DFT results

With DFT (PBEsol), we obtain for TiCoNiSi$_{6}$ (#156) (+2% strain along the [1-100] axis, no transverse cell relaxation) a mean nearest-neighbour distance of 2.321 Å, a minimum first-shell distance around Ti of 2.597 Å and a distance from titanium to the furthest atom in its first coordination sphere of 2.843 Å.

With PET-OMat-S (machine-learned potential), we obtain for Ba$_{2}$CuTeSe$_{6}$ (#87) a min. optical phonon freq. at Γ (imag. as negative) of -55.10 1/cm.

With DFT (PBEsol), we obtain for ordered Mg$_{0.2}$Zn$_{0.8}$S$_{0.8}$Se$_{0.2}$ (#160) (+0.75% uniaxial strain parallel to [1-100]) a volume per atom of 21.1 Å³/atom.

With DFT (PBEsol), we obtain for Bi$_{2}$FeAlO$_{6}$ (#146) (-1.5% strain along the [0001] axis, no transverse cell relaxation) (remark: not the ground state) a maximum atom-resolved spin moment of 3.950 μB, an energy difference ΔE with respect to the unstrained lattice of 1.650 meV atom⁻¹ and an axial stress under uniaxial loading (tensile positive) of -2.723 GPa.

With r2SCAN meta-GGA, we obtain for RhMg (#221) (using the RhAl cell parameters) a K$_{0}$ of 208 GPa.

Calculations on LiCd (Pm-3m) with revPBE yield an enthalpy of formation of -0.26 eV per atom.

With PBE+D3(BJ), we obtain for BiSbSeTe$_{2}$ (#160) a volume per atom of 30.7 Å³/atom.

With PBE+rVV10L, we obtain for VNbO$_{4}$ (#65) ((010) plane strained biaxially by +2%) a computed bandgap energy of 0.00 eV.

With DFT (PBEsol), we obtain for CaTiO$_{3}$ (#148) (remark: doubtful) an electron effective mass of 2.65 mₑ.

Calculations on D023 HfAl$_{3}$ (#139) with optB88-vdW yield a DOS near E$_{F}$ (about ±0.2 eV) of 0.283 states/eV per atom.

Calculations on Na$_{2}$Ga (#140) with MACE-MPA-0 (machine-learned potential) yield a volume per atom of 27.6 Å³/atom.

Calculations on ordered Zr$_{0.25}$Hf$_{0.75}$O$_{2}$ (#8) with DFT (PBE) (remark: doubtful) yield a directional harmonic mean hole mass ⟨1/m$_{h}$*⟩⁻¹ of 4.707 mₑ.